{"formula": "isolated neutral N–Sc atom pair", "case": "lowest electronic state found", "xc": "scalar-relativistic r2SCAN", "HOMO eigenvalue at an interatomic distance of 0.35 Å [eV]": -4.31, "HOMO eigenvalue at an interatomic distance of 0.4 Å [eV]": -2.74, "HOMO eigenvalue at an interatomic distance of 0.45 Å [eV]": -1.56, "HOMO eigenvalue at an interatomic distance of 0.6 Å [eV]": -2.62, "HOMO eigenvalue at an interatomic distance of 0.7 Å [eV]": -2.52, "HOMO eigenvalue at an interatomic distance of 0.8 Å [eV]": -2.51}
{"formula": "isolated neutral Rb–I atom pair", "case": "lowest electronic state found", "xc": "scalar-relativistic r2SCAN", "HOMO eigenvalue at an interatomic distance of 2.2 Å [eV]": -4.06, "HOMO eigenvalue at an interatomic distance of 2.4 Å [eV]": -4.58, "HOMO eigenvalue at an interatomic distance of 2.6 Å [eV]": -4.87}
{"formula": "isolated neutral Sr–Cs atom pair", "case": "lowest electronic state found", "xc": "scalar-relativistic r2SCAN", "HOMO eigenvalue at an interatomic distance of 2.4 Å [eV]": -2.09, "HOMO eigenvalue at an interatomic distance of 2.6 Å [eV]": -2.24, "HOMO eigenvalue at an interatomic distance of 2.8 Å [eV]": -2.27, "HOMO eigenvalue at an interatomic distance of 3 Å [eV]": -2.22, "HOMO eigenvalue at an interatomic distance of 3.25 Å [eV]": -2.08, "HOMO eigenvalue at an interatomic distance of 3.5 Å [eV]": -1.95}
{"formula": "an isolated pair of neutral Na and Pb atoms", "case": "lowest electronic state found", "xc": "scalar-relativistic r2SCAN", "HOMO eigenvalue at an interatomic distance of 2 Å [eV]": -4.12, "HOMO eigenvalue at an interatomic distance of 2.2 Å [eV]": -4.02, "HOMO eigenvalue at an interatomic distance of 2.4 Å [eV]": -3.82, "HOMO eigenvalue at an interatomic distance of 2.6 Å [eV]": -3.66}
{"formula": "system of two uncharged Mn atoms in free space", "case": "lowest electronic state found", "xc": "scalar-relativistic r2SCAN", "HOMO eigenvalue at an interatomic distance of 1.8 Å [eV]": -3.01, "HOMO eigenvalue at an interatomic distance of 2 Å [eV]": -3.70, "HOMO eigenvalue at an interatomic distance of 2.2 Å [eV]": -4.02, "HOMO eigenvalue at an interatomic distance of 2.4 Å [eV]": -3.51}
{"formula": "isolated neutral Cl–Re atom pair", "case": "lowest electronic state found", "xc": "scalar-relativistic r2SCAN", "HOMO eigenvalue at an interatomic distance of 0.7 Å [eV]": -5.11, "HOMO eigenvalue at an interatomic distance of 0.8 Å [eV]": -5.45, "HOMO eigenvalue at an interatomic distance of 0.9 Å [eV]": -4.90, "HOMO eigenvalue at an interatomic distance of 1 Å [eV]": -4.69, "HOMO eigenvalue at an interatomic distance of 1.1 Å [eV]": -4.73, "HOMO eigenvalue at an interatomic distance of 1.2 Å [eV]": -4.47}
{"formula": "an isolated pair of neutral H and Sc atoms", "case": "lowest electronic state found", "xc": "scalar-relativistic r2SCAN", "HOMO eigenvalue at an interatomic distance of 0.05 Å [eV]": -2.88, "HOMO eigenvalue at an interatomic distance of 0.07 Å [eV]": -2.87, "HOMO eigenvalue at an interatomic distance of 0.1 Å [eV]": -2.84, "HOMO eigenvalue at an interatomic distance of 0.125 Å [eV]": -2.78, "HOMO eigenvalue at an interatomic distance of 0.15 Å [eV]": -2.71, "HOMO eigenvalue at an interatomic distance of 0.2 Å [eV]": -3.04}
{"formula": "an isolated pair of neutral Br and Sr atoms", "case": "lowest electronic state found", "xc": "scalar-relativistic r2SCAN", "HOMO eigenvalue at an interatomic distance of 1.3 Å [eV]": -2.59, "HOMO eigenvalue at an interatomic distance of 1.4 Å [eV]": -3.33, "HOMO eigenvalue at an interatomic distance of 1.5 Å [eV]": -3.08, "HOMO eigenvalue at an interatomic distance of 1.6 Å [eV]": -3.17, "HOMO eigenvalue at an interatomic distance of 1.8 Å [eV]": -3.01, "HOMO eigenvalue at an interatomic distance of 2 Å [eV]": -3.08}
{"formula": "an isolated pair of neutral He and Mn atoms", "case": "lowest electronic state found", "xc": "scalar-relativistic r2SCAN", "HOMO eigenvalue at an interatomic distance of 2 Å [eV]": -4.01, "HOMO eigenvalue at an interatomic distance of 2.2 Å [eV]": -4.13, "HOMO eigenvalue at an interatomic distance of 2.4 Å [eV]": -4.24, "HOMO eigenvalue at an interatomic distance of 2.6 Å [eV]": -4.33, "HOMO eigenvalue at an interatomic distance of 2.8 Å [eV]": -4.40, "HOMO eigenvalue at an interatomic distance of 3 Å [eV]": -4.45}
{"formula": "isolated neutral Mg–Br atom pair", "case": "lowest electronic state found", "xc": "scalar-relativistic r2SCAN", "remark": "the basis may hold a barely bound electron too tightly", "HOMO eigenvalue at an interatomic distance of 0.6 Å [eV]": -0.98}
{"formula": "isolated neutral Br–Cs atom pair", "case": "lowest electronic state found", "xc": "scalar-relativistic r2SCAN", "HOMO eigenvalue at an interatomic distance of 0.3 Å [eV]": -4.24, "HOMO eigenvalue at an interatomic distance of 0.35 Å [eV]": -3.16, "HOMO eigenvalue at an interatomic distance of 0.4 Å [eV]": -3.63, "HOMO eigenvalue at an interatomic distance of 0.45 Å [eV]": -3.09, "HOMO eigenvalue at an interatomic distance of 0.5 Å [eV]": -3.93, "HOMO eigenvalue at an interatomic distance of 0.6 Å [eV]": -3.17}
{"formula": "an isolated pair of neutral Be and Ar atoms", "case": "lowest electronic state found", "xc": "scalar-relativistic r2SCAN", "HOMO eigenvalue at an interatomic distance of 0.3 Å [eV]": -1.74, "HOMO eigenvalue at an interatomic distance of 0.35 Å [eV]": -1.99, "HOMO eigenvalue at an interatomic distance of 0.4 Å [eV]": -2.16, "HOMO eigenvalue at an interatomic distance of 0.45 Å [eV]": -2.26, "HOMO eigenvalue at an interatomic distance of 0.5 Å [eV]": -2.31, "HOMO eigenvalue at an interatomic distance of 0.6 Å [eV]": -3.17}
{"formula": "isolated neutral Mo–Tl atom pair", "case": "lowest electronic state found", "xc": "scalar-relativistic r2SCAN", "HOMO eigenvalue at an interatomic distance of 2.6 Å [eV]": -3.40}
{"formula": "an isolated pair of neutral He and Re atoms", "case": "lowest electronic state found", "xc": "scalar-relativistic r2SCAN", "HOMO eigenvalue at an interatomic distance of 1.4 Å [eV]": -4.51, "HOMO eigenvalue at an interatomic distance of 1.5 Å [eV]": -4.51, "HOMO eigenvalue at an interatomic distance of 1.6 Å [eV]": -4.60, "HOMO eigenvalue at an interatomic distance of 1.8 Å [eV]": -4.46, "HOMO eigenvalue at an interatomic distance of 2 Å [eV]": -4.46, "HOMO eigenvalue at an interatomic distance of 2.2 Å [eV]": -4.52}
{"formula": "an isolated pair of neutral P and Ga atoms", "case": "lowest electronic state found", "xc": "scalar-relativistic r2SCAN", "HOMO eigenvalue at an interatomic distance of 0.2 Å [eV]": -4.17, "HOMO eigenvalue at an interatomic distance of 0.25 Å [eV]": -3.63, "HOMO eigenvalue at an interatomic distance of 0.3 Å [eV]": -2.99, "HOMO eigenvalue at an interatomic distance of 0.35 Å [eV]": -2.83, "HOMO eigenvalue at an interatomic distance of 0.4 Å [eV]": -2.69, "HOMO eigenvalue at an interatomic distance of 0.45 Å [eV]": -2.88}
{"formula": "an isolated pair of neutral Ni and Cs atoms", "case": "lowest electronic state found", "xc": "scalar-relativistic r2SCAN", "HOMO eigenvalue at an interatomic distance of 0.7 Å [eV]": -1.84, "HOMO eigenvalue at an interatomic distance of 0.8 Å [eV]": -2.06, "HOMO eigenvalue at an interatomic distance of 0.9 Å [eV]": -2.32, "HOMO eigenvalue at an interatomic distance of 1 Å [eV]": -2.57, "HOMO eigenvalue at an interatomic distance of 1.1 Å [eV]": -2.73, "HOMO eigenvalue at an interatomic distance of 1.2 Å [eV]": -2.81}
{"formula": "an isolated pair of neutral Kr and In atoms", "case": "lowest electronic state found", "xc": "scalar-relativistic r2SCAN", "HOMO eigenvalue at an interatomic distance of 0.7 Å [eV]": -2.79, "HOMO eigenvalue at an interatomic distance of 0.8 Å [eV]": -2.60, "HOMO eigenvalue at an interatomic distance of 0.9 Å [eV]": -2.51, "HOMO eigenvalue at an interatomic distance of 1 Å [eV]": -2.54, "HOMO eigenvalue at an interatomic distance of 1.1 Å [eV]": -2.60, "HOMO eigenvalue at an interatomic distance of 1.2 Å [eV]": -2.63}
{"formula": "an isolated pair of neutral He and Y atoms", "case": "lowest electronic state found", "xc": "scalar-relativistic r2SCAN", "HOMO eigenvalue at an interatomic distance of 0.7 Å [eV]": -3.12, "HOMO eigenvalue at an interatomic distance of 0.8 Å [eV]": -2.97, "HOMO eigenvalue at an interatomic distance of 0.9 Å [eV]": -2.88, "HOMO eigenvalue at an interatomic distance of 1 Å [eV]": -3.93, "HOMO eigenvalue at an interatomic distance of 1.1 Å [eV]": -3.79, "HOMO eigenvalue at an interatomic distance of 1.2 Å [eV]": -3.65}
{"formula": "isolated neutral Fe–Br atom pair", "case": "lowest electronic state found", "xc": "scalar-relativistic r2SCAN", "HOMO eigenvalue at an interatomic distance of 1.2 Å [eV]": -5.41, "HOMO eigenvalue at an interatomic distance of 1.3 Å [eV]": -5.30, "HOMO eigenvalue at an interatomic distance of 1.4 Å [eV]": -4.86, "HOMO eigenvalue at an interatomic distance of 1.5 Å [eV]": -4.58, "HOMO eigenvalue at an interatomic distance of 1.6 Å [eV]": -4.42, "HOMO eigenvalue at an interatomic distance of 1.8 Å [eV]": -4.29}
{"formula": "an isolated pair of neutral Sr and Rh atoms", "case": "lowest electronic state found", "xc": "scalar-relativistic r2SCAN", "HOMO eigenvalue at an interatomic distance of 1.3 Å [eV]": -2.81, "HOMO eigenvalue at an interatomic distance of 1.4 Å [eV]": -2.79, "HOMO eigenvalue at an interatomic distance of 1.5 Å [eV]": -2.82, "HOMO eigenvalue at an interatomic distance of 1.6 Å [eV]": -2.89, "HOMO eigenvalue at an interatomic distance of 1.8 Å [eV]": -3.09, "HOMO eigenvalue at an interatomic distance of 2 Å [eV]": -3.30}
{"formula": "isolated neutral Be–Ca atom pair", "case": "lowest electronic state found", "xc": "scalar-relativistic r2SCAN", "HOMO eigenvalue at an interatomic distance of 0.7 Å [eV]": -4.37, "HOMO eigenvalue at an interatomic distance of 0.8 Å [eV]": -4.27, "HOMO eigenvalue at an interatomic distance of 0.9 Å [eV]": -4.07, "HOMO eigenvalue at an interatomic distance of 1 Å [eV]": -3.91, "HOMO eigenvalue at an interatomic distance of 1.1 Å [eV]": -3.80, "HOMO eigenvalue at an interatomic distance of 1.2 Å [eV]": -3.74}
{"formula": "an isolated pair of neutral K and Rh atoms", "case": "lowest electronic state found", "xc": "scalar-relativistic r2SCAN", "HOMO eigenvalue at an interatomic distance of 0.6 Å [eV]": -3.54, "HOMO eigenvalue at an interatomic distance of 0.7 Å [eV]": -3.53, "HOMO eigenvalue at an interatomic distance of 0.8 Å [eV]": -4.65, "HOMO eigenvalue at an interatomic distance of 0.9 Å [eV]": -5.41, "HOMO eigenvalue at an interatomic distance of 1 Å [eV]": -5.93, "HOMO eigenvalue at an interatomic distance of 1.1 Å [eV]": -6.21}
{"formula": "isolated neutral Rb–Ir atom pair", "case": "lowest electronic state found", "xc": "scalar-relativistic r2SCAN", "HOMO eigenvalue at an interatomic distance of 2.4 Å [eV]": -3.97}
{"formula": "isolated neutral Br–Pt atom pair", "case": "lowest electronic state found", "xc": "scalar-relativistic r2SCAN", "HOMO eigenvalue at an interatomic distance of 0.8 Å [eV]": -3.49, "HOMO eigenvalue at an interatomic distance of 0.9 Å [eV]": -5.65, "HOMO eigenvalue at an interatomic distance of 1 Å [eV]": -5.91, "HOMO eigenvalue at an interatomic distance of 1.1 Å [eV]": -5.44, "HOMO eigenvalue at an interatomic distance of 1.2 Å [eV]": -5.23, "HOMO eigenvalue at an interatomic distance of 1.3 Å [eV]": -5.10}
{"formula": "isolated neutral Li–Zr atom pair", "case": "lowest electronic state found", "xc": "scalar-relativistic r2SCAN", "HOMO eigenvalue at an interatomic distance of 0.1 Å [eV]": -4.26, "HOMO eigenvalue at an interatomic distance of 0.125 Å [eV]": -4.25, "HOMO eigenvalue at an interatomic distance of 0.15 Å [eV]": -4.27, "HOMO eigenvalue at an interatomic distance of 0.2 Å [eV]": -4.35, "HOMO eigenvalue at an interatomic distance of 0.25 Å [eV]": -4.43, "HOMO eigenvalue at an interatomic distance of 0.3 Å [eV]": -4.16}
{"formula": "isolated neutral W–Tl atom pair", "case": "lowest electronic state found", "xc": "scalar-relativistic r2SCAN", "HOMO eigenvalue at an interatomic distance of 0.45 Å [eV]": -1.97, "HOMO eigenvalue at an interatomic distance of 0.5 Å [eV]": -3.76, "HOMO eigenvalue at an interatomic distance of 0.6 Å [eV]": -4.15, "HOMO eigenvalue at an interatomic distance of 0.7 Å [eV]": -4.61, "HOMO eigenvalue at an interatomic distance of 0.8 Å [eV]": -4.44, "HOMO eigenvalue at an interatomic distance of 0.9 Å [eV]": -4.33}
{"formula": "isolated neutral Cu–Pd atom pair", "case": "lowest electronic state found", "xc": "scalar-relativistic r2SCAN", "HOMO eigenvalue at an interatomic distance of 2.2 Å [eV]": -5.13}
{"formula": "isolated neutral Se–Cd atom pair", "case": "lowest electronic state found", "xc": "scalar-relativistic r2SCAN", "HOMO eigenvalue at an interatomic distance of 0.7 Å [eV]": -2.78, "HOMO eigenvalue at an interatomic distance of 0.8 Å [eV]": -3.77, "HOMO eigenvalue at an interatomic distance of 0.9 Å [eV]": -6.11, "HOMO eigenvalue at an interatomic distance of 1 Å [eV]": -6.78, "HOMO eigenvalue at an interatomic distance of 1.1 Å [eV]": -7.10, "HOMO eigenvalue at an interatomic distance of 1.2 Å [eV]": -6.91}
{"formula": "isolated neutral Kr–Sr atom pair", "case": "lowest electronic state found", "xc": "scalar-relativistic r2SCAN", "HOMO eigenvalue at an interatomic distance of 0.3 Å [eV]": -1.87, "HOMO eigenvalue at an interatomic distance of 0.35 Å [eV]": -4.56, "HOMO eigenvalue at an interatomic distance of 0.4 Å [eV]": -4.44, "HOMO eigenvalue at an interatomic distance of 0.45 Å [eV]": -4.06, "HOMO eigenvalue at an interatomic distance of 0.5 Å [eV]": -3.45, "HOMO eigenvalue at an interatomic distance of 0.6 Å [eV]": -4.36}
{"formula": "isolated neutral Mg–Ga atom pair", "case": "lowest electronic state found", "xc": "scalar-relativistic r2SCAN", "HOMO eigenvalue at an interatomic distance of 0.2 Å [eV]": -3.81, "HOMO eigenvalue at an interatomic distance of 0.25 Å [eV]": -2.87, "HOMO eigenvalue at an interatomic distance of 0.3 Å [eV]": -2.97, "HOMO eigenvalue at an interatomic distance of 0.35 Å [eV]": -3.43, "HOMO eigenvalue at an interatomic distance of 0.4 Å [eV]": -4.46, "HOMO eigenvalue at an interatomic distance of 0.45 Å [eV]": -5.48}
{"formula": "isolated neutral Ti–Re atom pair", "case": "lowest electronic state found", "xc": "scalar-relativistic r2SCAN", "HOMO eigenvalue at an interatomic distance of 0.7 Å [eV]": -2.40, "HOMO eigenvalue at an interatomic distance of 0.8 Å [eV]": -2.96, "HOMO eigenvalue at an interatomic distance of 0.9 Å [eV]": -3.10, "HOMO eigenvalue at an interatomic distance of 1 Å [eV]": -3.10, "HOMO eigenvalue at an interatomic distance of 1.1 Å [eV]": -3.09, "HOMO eigenvalue at an interatomic distance of 1.2 Å [eV]": -3.13}
{"formula": "isolated neutral Mg–Ca atom pair", "case": "lowest electronic state found", "xc": "scalar-relativistic r2SCAN", "HOMO eigenvalue at an interatomic distance of 0.4 Å [eV]": -4.86, "HOMO eigenvalue at an interatomic distance of 0.45 Å [eV]": -4.49, "HOMO eigenvalue at an interatomic distance of 0.5 Å [eV]": -3.55, "HOMO eigenvalue at an interatomic distance of 0.6 Å [eV]": -4.51, "HOMO eigenvalue at an interatomic distance of 0.7 Å [eV]": -4.26, "HOMO eigenvalue at an interatomic distance of 0.8 Å [eV]": -3.78}